{"formula": "GaTe", "case": "two-dimensional crystal, -2% in-plane biaxial strain", "xc": "HSE06@PBE", "calculated VBM–CBM gap [eV]": 2.2}
{"formula": "Sc2AlBiO6", "sg": "R3, no. 146", "case": "(0001) biaxial strain, ε∥ = +2%, ε⊥ = 0", "xc": "HSEsol", "calculated VBM–CBM gap [eV]": 3.9}
{"formula": "ordered In0.25Al0.75N", "sg": "P3m1, no. 156", "case": "at 15 GPa", "xc": "PBE0@PBE", "calculated VBM–CBM gap [eV]": 3.5}
{"formula": "Na2InScF6", "sg": "Fm-3m, no. 225", "xc": "HSEsol", "calculated VBM–CBM gap [eV]": 3.3}
{"formula": "Li2Sr2CTe", "sg": "Pmn2_1, no. 31", "case": "uniaxial [100] strain of +1.6%", "xc": "GLLB-SC", "calculated VBM–CBM gap [eV]": 1.8}
{"formula": "TiSi2O6", "sg": "C222, no. 21", "case": "fixed GeSi2O6 cell", "xc": "RPBE", "calculated VBM–CBM gap [eV]": 4.6}
{"formula": "Sn2Si3C4Ge", "sg": "P3m1, no. 156", "xc": "rSCAN", "calculated VBM–CBM gap [eV]": 0.0}
{"formula": "WS3", "sg": "Pm-3m", "case": "-1.2% biaxial strain in the (111) plane", "xc": "PBE0", "calculated VBM–CBM gap [eV]": 0.0}
{"formula": "ScMn6Sn4Ge2", "sg": "P6/mmm, no. 191", "xc": "optB86b-vdW", "calculated VBM–CBM gap [eV]": 0.0}
{"formula": "HAsSe3", "sg": "R-3, no. 148", "case": "fixed HAsS3 cell", "xc": "RPBE+D3", "calculated VBM–CBM gap [eV]": 0.0}
{"formula": "Hf2GeSiO8", "sg": "I-4", "case": "-3% biaxial strain in the (110) plane", "xc": "HSE06@PBE", "calculated VBM–CBM gap [eV]": 6.4}
{"formula": "Sc2GaN3", "sg": "P3m1, no. 156", "case": "P3m1 atomic arrangement with 17% mixed pairs", "xc": "PBEsol", "calculated VBM–CBM gap [eV]": 2.3}
{"formula": "PdSeO4", "sg": "C2/c, no. 15", "case": "+1.2% [100]/[010] shear strain", "xc": "PBE", "calculated VBM–CBM gap [eV]": 1.0}
{"formula": "GeGa3SbSe7", "sg": "P3m1, no. 156", "xc": "rev-vdW-DF2", "calculated VBM–CBM gap [eV]": 0.0}
{"formula": "ZrWTe8", "sg": "P422, no. 89", "case": "+2.4% strain along the [110] axis, no transverse cell relaxation", "xc": "PBEsol", "calculated VBM–CBM gap [eV]": 0.0}
{"formula": "InGaAl4P6", "sg": "C222, no. 21", "case": "uniaxial [010] strain of +1.5%", "xc": "HSE06@PBE", "calculated VBM–CBM gap [eV]": 2.2}